Computed values

loss of one H atom from adsorbed AlH(CH3)Cl to the surface, forming Al(CH3)Cl* and H*, on Al-terminated Al3Ta(110) | harmonic transition-state theory on rev-vdW-DF2 (remark: this method missed its lab check on barriers) | log10 of the forward rate constant in s⁻¹ (200 °C) 7.0 | log10 of the forward rate constant in s⁻¹ (300 °C) 8.2 | log10 of the forward rate constant in s⁻¹ (400 °C) 9.1 | log10 of the reaction probability per collision from the gas (300 °C) 0.0
pristine Mo(110), reaction RuCp2 → C10H9Ru* + H* (by C-H scission; RuCp2 = bis(cyclopentadienyl)ruthenium), 1.12 nm² surface unit cell | optB88-vdW//r²SCAN+rVV10 (remark: not checked against measurements) | reaction energy (from the separated reactants to the adsorbed products) -3.71 eV
alpha-quartz SiO2 (space group P3_221), Ag(i) center, charge +2, spin 1/2, about C2 symmetry, nucleus: Si with 4 O at 1.58 to 1.69 Å, 2.89 Å from the atom with the most spin, mean of 2 alike | r²SCAN on HSE06 geometries | net spin on the atom (in its Voronoi cell) -0.001 electrons
molecule of N2 occupying an interstice of a low-density amorphous InGaZnO4 network (mass density 4.75 g/cm³), relative to gas-phase N2 with the Fermi level at the bottom of the conduction band, in the configuration beside a void that for defect charge 0 is molecular N2, one nitrogen atom bonded to no metal and the other to zinc at 2.39 Å | HISS (remark: a learned potential made the glass; not checked against measurements; without dispersion; one site in one model) | formation energy (charge 0) -0.13 eV
the reaction CCHCCCH(C)O* → CCHCC* + CCHO* on Ru(10-15) | harmonic transition-state theory on RPBE//rev-vdW-DF2 | log10 of the forward rate constant in s⁻¹ (200 °C) 8.3 | log10 of the forward rate constant in s⁻¹ (300 °C) 9.2 | log10 of the forward rate constant in s⁻¹ (400 °C) 9.9 | log10 of the backward rate constant in s⁻¹ (300 °C, per site at unit coverages) -3.1
pristine amorphous HfO2 surface, reaction Hf* + 2 Ga(CH3)3(g) → [2 Ga in Hf's place, with 2 CH3 adsorbed]* + Hf(CH3)4(g) at a top Hf atom (originally bonded to 5 O), surface unit cell of 1.19 nm² | r²SCAN+rVV10 (remark: not checked against measurements; one patch of a glass that a learned potential made; the new atom lies far from the old one's site) | reaction energy of the conversion 1.75 eV
MoO2Br2(ads) → MoO2Br(ads) + Br(ads) on hexagonal MoSi2(10-11) (Si termination) | optB88-vdW//rev-vdW-DF2 (remark: the same calculation in rev-vdW-DF2 missed its lab check) | activation barrier from the adsorbed reactant 0.04 eV | energy of the transition state relative to the gas-phase reactant -3.37 eV
gaseous ZrCl4(C2H4), name: tetrachloro(ethylene)zirconium | r²SCAN-D4//ωB97X-D3(BJ) (remark: not checked against measurements) | vertical ionization energy 10.19 eV | vertical electron affinity 1.15 eV | adiabatic electron affinity 2.12 eV | anion vertical detachment energy 3.26 eV
c-Si, Rh(Si) center, defect charge +1, concentration 1e20 cm⁻³, carrier-phonon scattering not included | PBEsol (partly with r²SCAN force constants) + T-matrix and Boltzmann transport (remark: the same calculation in r2SCAN missed its lab check on dopants that give free carriers; from a small supercell, whose images affect the defect strongly) | lattice thermal conductivity at 200 K 91.5 W/(m K) | lattice thermal conductivity at 400 K 50.3 W/(m K) | lattice thermal conductivity at 600 K 35.3 W/(m K)
the reaction SiI* + H* → HI* + Si* on Si-terminated NbSi2(10-12) | rev-vdW-DF2 (remark: this method missed its lab check; a pose with a barely broken bond is lower; the saddle is mainly another motion than the bond's breaking) | activation barrier from the separately adsorbed reactants 1.98 eV
PH(NH2)(g) dissociating to PH(g) and NH2(g) | PBE0-D3(BJ)//ωB97X-D3(BJ) (remark: not checked against measurements; a structure keeps a stray imaginary mode) | bond dissociation energy at 0 K 3.29 eV
Ni-decorated Σ9 (221)[1-10] symmetric tilt grain boundary in fcc Cu, taking the place of copper atoms, 1.3 solute atoms per square nanometre | LAK + Landauer transport (remark: the same calculation in r2SCAN missed its lab check on pure metals' clean boundaries; the solute hardly binds there; the solute's site lies off the boundary plane; may not be converged) | specific resistance added to the clean boundary's 0.018 fΩ m² | specific resistance 0.273 fΩ m² | mean electron reflection probability 23.7 % | Landauer conductance per area 0.8679 ×10¹⁵ S/m²
wurtzite BeO, Ru(i) center, atoms exchanged with reservoirs of the pure elements | r²SCAN with HSE06 band edges (remark: a lower state may be missing; an unsure finite-size correction; not checked against measurements) | formation energy with Fermi level in mid gap 12.08 eV | most stable charge with Fermi level in mid gap 2 e
CO adsorbed on Al-terminated RuAl(100) precovered with 5.6 C per nm², 1.07 nm² surface supercell | rev-vdW-DF2 (remark: the surface itself rearranges) | shortest bond from adsorbate C to surface Ru 1.84 Å | C-O bond length within the adsorbate 1.18 Å
Si–N bond cleavage in Si(NH2)2(OH)-NHSiH3 (silicon nitride cluster model) via acid hydrolysis with aqueous H3O⁺, plus 3 explicit H2O, etchant conc. 1 M, proceeding associatively | ωB97M-V/SMD//B3LYP-D4 (remark: this method missed its lab check) | electronic energy of the third intermediate relative to the separated reactants (adduct) -118.5 kJ/mol | electronic energy of the fourth transition state relative to the separated reactants (2 H transfers) -84.0 kJ/mol | electronic energy of the fourth intermediate relative to the separated reactants (adduct) -167.6 kJ/mol | electronic energy of the fifth transition state relative to the separated reactants (Si-N breaks) -142.8 kJ/mol | electronic energy of the product complex relative to the separated reactants -188.4 kJ/mol
NaTl-type LiZn (space group Fd-3m) | hybrid DFT (HSE06) (remark: not checked against measurements) | ballistic conductance per area (across the (001) plane) 0.898 ×10¹⁵ S/m² | ballistic conductance per area (across the (110) plane) 0.873 ×10¹⁵ S/m² | ballistic conductance per area (across the (111) plane) 0.902 ×10¹⁵ S/m² | ballistic conductance per area (mean over all planes) 0.891 ×10¹⁵ S/m²
F-precovered Ir(111) (13.6 F per nm²) with adsorbed BH2, 1.03 nm² surface supercell | optB88-vdW//rev-vdW-DF2 (remark: the same calculation in rev-vdW-DF2 missed its lab check on clean surfaces) | formation energy (against BH3(g) and H2(g)) -0.66 eV | change in adsorption energy from the clean surface (positive if weaker) 1.37 eV
electron-impact fragmentation of TeS2 gas into the cation TeS⁺ and the atomic anion S⁻ | ωB97M-V//ωB97X-D3(BJ) (remark: not checked against measurements) | thermochemical threshold energy at 0 K 8.99 eV
α-Al2O3 (space group R-3c), Sc migration by the vacancy mechanism, path: the lowest for long-range travel, on Al's site, paired with a vacancy of Al, charge -3 | DFT (PBEsol) (remark: a rival form or path lies close; not checked against measurements) | migration volume (positive if pressure raises the barrier) 4.8 Å³ | slope of the migration barrier with tensile biaxial strain in the (001) plane -95 meV/% | slope of the migration barrier with tensile strain under uniaxial stress along [100] (minimum over orientations) -115 meV/% | slope of the migration barrier with tensile strain under uniaxial stress along [100] (maximum over orientations) 49 meV/%
GaN (space group F-43m), Si_N at the (111) intrinsic stacking fault, charge state -1 | DFT (r2SCAN) (remark: not checked against measurements) | segregation energy (on the site nearest the fault plane, negative if bound, from the side of the polar fault on which the guest's energy is lower) 0.213 eV | segregation energy (on the lowest site near the fault, negative if bound, from the side of the polar fault on which the guest's energy is lower) 0.060 eV
hydroxylated m-ZrO2(-111) with 4.5 bridging OH/nm², reaction OH* + aniline → NHPh* + H2O, 1.33 nm² surface unit cell | ωB97M-V//r²SCAN+rVV10 (remark: r2SCAN+rVV10 missed its lab check on barriers) | transition-state energy (relative to the separated reactants) -1.17 eV
Si(SiH3)2(OH)-SiH3 + H2O (aqueous Si–Si cleavage assisted by H2NCH2CH2NH2, Si cluster model), plus 3 explicit H2O, etchant conc. 1 M, proceeding associatively | ωB97M-V/C-PCM//B3LYP-D4 (remark: this method missed its lab check) | Gibbs energy barrier at 25 °C (largest rise from the reactants or any minimum reached first) 49.0 kJ/mol | log10 of the Eyring rate per bond in s⁻¹ (25 °C, 1 mol/L of etchant) 4.2
gas-phase reaction SiMe(OMe)3 + H2O → Si(OH)(OMe)3 + CH4 | transition-state theory on CCSD(T)//PBE0-D3(BJ) (remark: not checked against measurements; the barrier from the reactants' complex may be much higher) | log10 of the rate per molecule in s⁻¹ under 100 Pa of the co-reactant (200 °C) -18.4 | log10 of the rate per molecule in s⁻¹ under 100 Pa of the co-reactant (300 °C) -14.9 | log10 of the rate per molecule in s⁻¹ under 100 Pa of the co-reactant (400 °C) -12.5